Computed values

When a vanadium atom occupying a Si lattice site adjacent to a native C interstitial in 4H-SiC (4H polytype, charge -1, on the Si site with 4 C at 1.88 to 1.89 Å and the C site with 4 Si at 1.89 Å) is calculated with r2SCAN meta-GGA (remark: such values missed their lab check), the defect-induced change in the 1s binding energy of one carbon atom 0.8 Å from the center of the defect (initial-state model, relative to the perfect crystal) is -0.90 eV, the mean C 1s BE shift vs. defect-free bulk in the initial-state approximation (3 atoms 2.2 Å from the defect centre, lower-valued of 2 groups at this distance) is -1.21 eV, the initial-state ΔE$_B$(C 1s) w.r.t. perfect crystal (one atom at r = 2.2 Å from defect center, higher-valued of 2 site types at this r) is -0.69 eV, the mean Si 2p BE shift vs. defect-free bulk in the initial-state approximation (3 atoms 3.1 Å from the defect centre, lower-valued of 2 groups at this distance) is -0.46 eV, the Si 2p BE(defective) − BE(pristine), initial state only, 3-atom mean for the higher-valued of 2 kinds of site at 3.1 Å from the defect centre is -0.36 eV and the defect-induced change in the 1s binding energy of one carbon atom 3.3 Å from the center of the defect (initial-state model, relative to the perfect crystal) is 0.12 eV.